Computed values

DFT (LDA) run on InGaSbBi in R3m, #160, (11-20) surface plane, 6.8 Å film finished: near-Fermi-level density of states (DOS, window half-width ≈ 0.2 eV) = 0.109 states/eV per atom
DFT (LDA) run on NbZrS2Te2 in P2/m, #10, nanosheet, 2 layers (remark: doubtful: the k-mesh, or the interpolation on it, may be too coarse) finished: near-Fermi-level density of states (DOS, window half-width ≈ 0.2 eV) = 0.592 states/eV per atom
DFT-PBEsol run on Ge3C in P-4m2, (100) surface, 5.4 Å film finished: near-Fermi-level density of states (DOS, window half-width ≈ 0.2 eV) = 0.298 states/eV per atom
PBE+D3(BJ) run on ZnSiS3 in R3m, #160, nanosheet, 2 layers finished: near-Fermi-level density of states (DOS, window half-width ≈ 0.2 eV) = 0.242 states/eV per atom
vdW-DF2 run on ZrV2N3 in P-3m1, #164, (10-10) surface plane, 5.2 Å film finished: near-Fermi-level density of states (DOS, window half-width ≈ 0.2 eV) = 0.510 states/eV per atom
DFT (LDA) run on titanium monoselenide in P6_3/mmc, #194 finished: near-Fermi-level density of states (DOS, window half-width ≈ 0.2 eV) = 0.599 states/eV per atom
PBE+D3 run on Cu3Bi2 in P-3m1, #164 (remark: doubtful) finished: near-Fermi-level density of states (DOS, window half-width ≈ 0.2 eV) = 0.392 states/eV per atom
DFT (LDA) run on LiPt in P-6m2, #187, (11-20) surface plane, 5.5 Å film (remark: doubtful) finished: near-Fermi-level density of states (DOS, window half-width ≈ 0.2 eV) = 0.276 states/eV per atom
DFT-r2SCAN run on palladium diselenide in Pa-3, #205, (100) surface plane, 9.5 Å film finished: near-Fermi-level density of states (DOS, window half-width ≈ 0.2 eV) = 0.352 states/eV per atom
DFT-PBEsol run on Ni2GeSi in P2_1, #4, (100) surface plane, 13.8 Å film finished: near-Fermi-level density of states (DOS, window half-width ≈ 0.2 eV) = 0.393 states/eV per atom
DFT (LDA) run on Al2Cu in P-3m1, #164, (11-20) surface plane, 5.7 Å film (remark: doubtful) finished: near-Fermi-level density of states (DOS, window half-width ≈ 0.2 eV) = 0.351 states/eV per atom
AM05 run on rock-salt hafnium nitride, (001) surface plane, 6.8 Å film finished: near-Fermi-level density of states (DOS, window half-width ≈ 0.2 eV) = 0.251 states/eV per atom
DFT (LDA) run on MnFe in Pm-3m, (110) surface, 5.9 Å film finished: near-Fermi-level density of states (DOS, window half-width ≈ 0.2 eV) = 1.581 states/eV per atom, spin polarization P close to the Fermi level = 28.64 %, highest spin magnetic moment among all atomic sites = 1.539 Bohr magnetons
DFT-PBE run on BaFe2As2, (101) film, about 8 Å thick, with P for the outermost As (remark: doubtful: the cells may be in different spin or electronic states, so their differences needn't come from the stated change) finished: near-Fermi-level density of states (DOS, window half-width ≈ 0.2 eV) = 0.618 states/eV per atom, spin polarization P close to the Fermi level = 5.97 %, highest spin magnetic moment among all atomic sites = 2.240 Bohr magnetons
DFT-PBEsol run on NbCrN in P4/nmm, #129, (100) surface plane, 4.5 Å film (remark: doubtful) finished: near-Fermi-level density of states (DOS, window half-width ≈ 0.2 eV) = 0.840 states/eV per atom
BLYP run on NiCuAl2 in Cm, #8, (010) surface plane, 5.8 Å film finished: near-Fermi-level density of states (DOS, window half-width ≈ 0.2 eV) = 0.475 states/eV per atom